DFT results

## cubic diamond (C), B_C–Mg_C center, charge 0, spin 1/2, about Cs symmetry, nucleus: Mg with 11 C at 1.87 to 2.59 Å and 1 B at 1.88 Å, part of the defect, 1.92 Å from the atom with the most spin
DD-PBE0 on HSE06 geometries results
remark: the isotropic part lacks core polarization
isotropic part of the ²⁵Mg hyperfine tensor: 15.7 MHz
anisotropic ²⁵Mg hyperfine coupling constant b (A∥ = a + 2b): -5.73 MHz

## an N vacancy near the interface of pseudomorphic Al0.25Ga0.75N on GaN(0001), 6.2 Å into the GaN from interface 2, the N face, (000-1), of GaN against Al0.25Ga0.75N, total charge +1, reaction: the N vacancy + H2 → 2 H on its cations
r²SCAN results
remark: one path at one site in one model; only H's modes are counted; not checked against measurements
change in forward barrier height due to zero-point energy, for hydrogen: -0.096 eV
ZPE(TS) − ZPE(initial state), D isotope: -0.068 eV
ΔZPE of the reverse barrier with hydrogen: -0.033 eV
zero-point correction to the reverse barrier with deuterium: -0.023 eV
ZPE correction to the reaction energy (H): -0.064 eV
ZPE correction to ΔE_rxn with D in place of H: -0.045 eV

## an extra Zn atom in borophosphosilicate glass with three B and two P to 14 Si, charge +2, Fermi level at mid-gap, mean over cells' lowest sites
r2SCAN+rVV10 on r2SCAN geometries results
remark: not checked against measurements; the glass is a bond-switching model
incorporation energy with respect to bulk Zn: 1.64 eV
solution energy relative to a free zinc atom: -0.04 eV

## amorphous indium gallium zinc oxide with an atomic ratio of In:Ga:Zn = 4:1:1, O atom (bonded to 4 In; 3.11 Å from the defect) at an O vacancy (charge +2; the missing O was bonded to 4 In; nearest metals In at 2.2 Å, In at 2.5 Å, In at 2.5 Å, In at 2.6 Å and In at 3.1 Å)
r²SCAN results
remark: not checked against measurements; a learned potential made the glass; without the cell's charged background, about 0.2 eV higher per unit of positive charge; with the core hole its sign may differ
initial-state O 1s core-level shift (CLS) from the mean O binding energy in the defect-free film: 0.59 eV
O 1s BE shift (initial state only, same atom, defective minus pristine): 0.38 eV

## interstitial O atom beneath the IrSi(011) surface with Si termination, axes b < a < c, weakest-bound atom of a 10.2 O atoms/nm² adlayer (8 per cell), rest left on the surface, most stable site within 2.15 Å below the surface
rev-vdW-DF2 results
remark: this method missed its lab check on pure metals; the layer reconstructs the surface, and other reconstructions may be lower; a whole plane shifted sideways, so it may depend on the slab's size
energy with respect to surface-adsorbed O: 1.22 eV

## NiAl [Pm-3m], brittle cleavage along a (110) sheet of Cu solutes occupying Ni lattice sites, areal density of Cu 2.16 per nm² (1 every 4 planar primitive cells), neutral cell, cleaved between layers 2.02 Å apart with Ni and Al outermost on each face, Cu on the surface after separation and relaxation
r²SCAN results
Bader charge on Cu: -1.11 e
shortest copper-aluminum distance: 2.509 Å
Cu height above the topmost host atom: -0.03 Å

## HCOOH* → COOH* + H* on Rh(211) precovered with 9.4 CO/nm², A = 1.07 nm²
rev-vdW-DF2 results
remark: this method missed its lab check on clean surfaces' barriers; the barrier may be too high, as the path starts above the reactants' lowest state; any barrier to entering the layer is left out
transition-state energy relative to the gas-phase reactant: 0.22 eV

## amorphous indium gallium zinc oxide with an atomic ratio of In:Ga:Zn = 2:3:1, O atom (bonded to 1 In, 1 Ga and 1 Zn; 3.07 Å from the defect) at interstitial H (charge -1; as H on metal; nearest metals Zn at 1.6 Å, Zn at 1.8 Å, In at 2.6 Å, Ga at 3.1 Å and Ga at 3.4 Å)
LAK on r2SCAN geometries results
remark: such values missed their lab check; a learned potential made the glass; usually not the lowest form at this charge; includes a lasting rearrangement of the glass
C_Q(¹⁷O): 3.84 MHz

## rutile TiO2 with 1 Sc for Ti and 1 P for Ti in 16 formula units, lowest arrangement found, stress-free, space group Fmmm, the ideal rutile cell's axes a ≤ b
LDA results
remark: not checked against measurements; functionals disagree on whether it's polar; undoped rutile TiO2 comes out much too soft; includes local shifts around the defects
ionic polarization P_ion (nominal charges): 0.0 μC cm⁻²

## NiF2 (bulk) [P42/mnm], etch reaction NiF2(s) + HCOOH(g) → NiF(HCOO)(g) + HF(g)
r2SCAN+rVV10 results
overall ΔE per removed atom: 3.24 eV

## hexagonal La2O3 [P-3m1], Co_La, μ_tot(q = +2) = 6 μB, μ_tot(q = +1) = 5 μB
HSE results
remark: the same atoms are lower as another defect; the spin is unsure
offset ΔQ of the potential energy curve minima for charge states +2 and +1: 3.69 amu^½ Å
maximum atomic displacement between charge states +2 and +1: 0.27 Å

## β-Ga2O3 [C2/m], Au_Ga, 6-fold O-coordinated Ga site, mean distance 2.00 Å, total magnetic moment 1 μB for q = +1 and 0 μB for q = 0
DD-r2SCAN results
remark: from an extrapolated curve; such barriers missed their lab check, and real ones can be far lower
classical barrier to electron trapping by the defect in charge state +1, from configuration-coordinate curves: 0.54 eV